With r2SCAN, we obtain for BaGe<sub>2</sub>Sb<sub>2</sub> (P4<sub>2</sub>mc, tetragonal) a formation enthalpy of -0.5 eV atom⁻¹.